- amorphous oxide with a metal composition of In:Ga:Zn = 1:3:6, Zn atom (with a share of the trapped electrons; neighbours O at 1.97, 2.08 and 2.12 Å; nearest metal In at 2.59 Å; 4.32 Å from the defect) at interstitial H (charge -1; as a hydroxyl; nearest metals Zn at 2.4 Å, Zn at 2.4 Å, Ga at 2.6 Å, In at 2.7 Å and Ga at 3.0 Å): r2SCAN meta-GGA (remark: a learned potential made the glass; metals trap two of the electrons, and in HSE06 such forms are almost never as stable as charge +1; includes a lasting rearrangement of the glass) gain of s electrons in the atom's sphere (relative to the same atom without the defect) 0.08
- amorphous In-Ga-Zn oxide (In:Ga:Zn = 1:2:1), Ga atom (with a share of the trapped electrons; neighbours O at 1.87, 1.90 and 1.98 Å; nearest metal In at 2.66 Å; 1.6 Å from the defect) at an O vacancy (charge 0; the missing O was bonded to 1 In and 2 Ga; nearest metals Ga at 1.6 Å, In at 1.9 Å, Ga at 2.4 Å, Zn at 2.8 Å and In at 3.6 Å): r2SCAN meta-GGA (remark: a learned potential made the glass) gain of s electrons in the atom's sphere (relative to the same atom without the defect) 0.10
- amorphous ternary oxide containing indium and zinc in a mole ratio of 1 to 1, Zn atom (with a share of the trapped electrons; neighbours O at 1.93, 2.04 and 2.14 Å; nearest metal In at 2.77 Å; 3.76 Å from the defect) at interstitial H (charge -1; as a hydroxyl; nearest metals Zn at 2.5 Å, Zn at 2.7 Å, In at 2.8 Å, In at 2.8 Å and In at 3.0 Å): r2SCAN meta-GGA (remark: a learned potential made the glass; it may ionize in a larger cell; metals trap two of the electrons, and in HSE06 such forms are almost never as stable as charge +1) gain of s electrons in the atom's sphere (relative to the same atom without the defect) 0.04
- amorphous oxide with a metal composition of In:Ga:Zn = 1:4:1, In atom (with a share of the trapped electrons; neighbours O at 2.21, 2.22, 2.24 and 2.29 Å; nearest metal Ga at 2.71 Å; 1.19 Å from the defect) at an O vacancy (charge 0; the missing O was bonded to 1 In and 2 Ga; nearest metals In at 1.2 Å, Ga at 1.6 Å, Ga at 3.2 Å, Ga at 3.3 Å and Ga at 3.4 Å): r2SCAN meta-GGA (remark: a learned potential made the glass; includes a lasting rearrangement of the glass) gain of s electrons in the atom's sphere (relative to the same atom without the defect) 0.13
- amorphous InGaZnO4 of low density (5.53 g/cm³), In atom (with a share of the trapped electrons; neighbours O at 2.22, 2.23 and 2.26 Å; H at 1.82 Å; nearest metal In at 2.84 Å; 1.82 Å from the defect) at an O vacancy with one H 2.5 Å away (charge -1; as H on metal; the missing O was bonded to 4 In; the metals nearest to the vacant site are In at 1.9 Å, In at 2.0 Å, In at 2.5 Å, In at 2.7 Å and Ga at 3.6 Å): r2SCAN meta-GGA (remark: a learned potential made the glass; metals trap two of the electrons, and in HSE06 such forms are almost never as stable as charge +1; includes a lasting rearrangement of the glass) gain of s electrons in the atom's sphere (relative to the same atom without the defect) 0.12
- amorphous ternary oxide containing indium and gallium in a mole ratio of 1 to 2, Ga atom (with a share of the trapped electrons; neighbours O at 1.84, 1.90 and 1.93 Å; nearest metal Ga at 2.64 Å; 1.62 Å from the defect) at an O vacancy (charge 0; the missing O was bonded to 1 In and 3 Ga; nearest metals Ga at 1.6 Å, Ga at 1.7 Å, Ga at 2.3 Å, In at 2.7 Å and Ga at 3.2 Å): r2SCAN meta-GGA (remark: a learned potential made the glass) gain of s electrons in the atom's sphere (relative to the same atom without the defect) 0.07
- amorphous oxide with a metal composition of In:Ga:Zn = 2:3:1, In atom (with a share of the trapped electrons; neighbours O at 2.14, 2.15, 2.19 and 2.23 Å; nearest metal In at 2.92 Å; 2.05 Å from the defect) at an O vacancy holding one H (charge -1; as H on metal; the missing O was bonded to 2 In and 2 Ga; nearest metals In at 1.6 Å, In at 2.1 Å, Ga at 2.2 Å, Ga at 2.3 Å and Zn at 3.4 Å): r2SCAN meta-GGA (remark: a learned potential made the glass; metals trap two of the electrons, and in HSE06 such forms are almost never as stable as charge +1) gain of s electrons in the atom's sphere (relative to the same atom without the defect) 0.12
- amorphous In-Ga oxide (In:Ga = 2:1), In atom (with a share of the trapped electrons; neighbours O at 2.05, 2.09, 2.15 and 2.23 Å; nearest metal In at 2.91 Å; 2.16 Å from the defect) at an O vacancy with one H 2.6 Å away (charge -1; as H on metal; the missing O was bonded to 3 In and 1 Ga; the metals nearest to the vacant site are In at 1.7 Å, Ga at 2.2 Å, In at 2.2 Å, Ga at 2.5 Å and Ga at 3.5 Å): r2SCAN meta-GGA (remark: a learned potential made the glass; metals trap two of the electrons, and in HSE06 such forms are almost never as stable as charge +1) gain of s electrons in the atom's sphere (relative to the same atom without the defect) 0.05